With WC, we obtain for CaBaZr2O6 in P4mm, No. 99 (remark: doubtful: it includes the strain energy of another functional's geometry) an energy relative to the P4/mmm phase of -9.37 meV/atom.
Calculations on NaPb in R-3m, No. 166 with PBE (remark: doubtful: it includes the strain energy of another functional's geometry) yield an energy relative to the P4/mmm phase of 47.92 meV/atom.
With PBE+rVV10L, we obtain for NbRu in Cmmm, No. 65 (remark: doubtful: it includes the strain energy of another functional's geometry) an energy relative to the P4/mmm phase of 121.4 meV/atom.
With MEAM (force field), we obtain for NiCu in P-6m2, No. 187 an energy relative to the P4/mmm phase of 8.52 meV/atom.
Calculations on Sr2ZrTiO6 in P4mm, No. 99 with PBEsol yield an energy relative to the P4/mmm phase of -5.00 meV/atom.
Calculations on Ba2ZrTiO6 in P4mm with PBE yield an energy relative to the P4/mmm phase of -0.02 meV/atom.
Calculations on RuIr in P-6m2, No. 187 with AM05 (remark: doubtful: it includes the strain energy of another functional's geometry) yield an energy relative to the P4/mmm phase of 1.50 meV/atom.
With PBE, we obtain for CaPbZr2O6 in P4mm, No. 99 (remark: doubtful: it includes the strain energy of another functional's geometry) an energy relative to the P4/mmm phase of -44.99 meV/atom.
With rSCAN, we obtain for Pb2ZrTiO6 in P4mm, No. 99 (remark: doubtful: it includes the strain energy of another functional's geometry) an energy relative to the P4/mmm phase of -50.99 meV/atom.
Calculations on Ba2SnTiO6 in Fm-3m with rigid-ion Morse (force field) yield an energy relative to the P4/mmm phase of -2.90 meV/atom.
With SevenNet-0+D3(BJ) (machine-learned potential), we obtain for Sr2InTaO6 in Fm-3m, No. 225 an energy relative to the P4/mmm phase of -50.09 meV/atom.
With SCAN, we obtain for Pb2SnHfO6 in P4mm (remark: doubtful: it includes the strain energy of another functional's geometry) an energy relative to the P4/mmm phase of -28.42 meV/atom.
Calculations on LiInO2 in P6_3/mmc, No. 194 with MACE-MPA-0 (machine-learned potential) yield an energy relative to the P4/mmm phase of -305.7 meV/atom.
With SevenNet-l3i5 (machine-learned potential), we obtain for HfTiO4 in Cmmm, No. 65 an energy relative to the P4/mmm phase of -160.8 meV/atom.
Calculations on CdHgSe2 in P4/mmm, No. 123 (relaxed from orthorhombic Amm2) with LAK (remark: doubtful: it includes the strain energy of another functional's geometry) yield an energy relative to the P4/mmm phase of 0.01 meV/atom.
With PBEsol, we obtain for rhombohedral AgBiSe2 in R-3m, No. 166 an energy relative to the P4/mmm phase of -97.74 meV/atom.